DFT results

[LAK on r²SCAN+rVV10 geometries] MoS2 (2H polytype, P63/mmc) containing 7.7×10²⁰ Ti atoms per cm³ on 4.17% of its Mo lattice sites, bulk layered material, ordered neutral dopants, lattice constants fixed at pristine r2SCAN+rVV10 values, SOC neglected (remark: not checked against measurements; its carriers just fill a band of the ordered array, and might be free in a random alloy): shift on doping of the lowest level into which the valence band edge splits = -0.671 eV, spectral weight of the lowest level into which the valence band edge splits = 10 %, shift on doping of the second-lowest level into which the valence band edge splits = 0.150 eV, spectral weight of the second-lowest level into which the valence band edge splits = 88 %